DFT results

formula	symmetry	method	atomic volume [A^3/atom]
Sr2Zn6In	No. 164	DFT-r2SCAN	21.1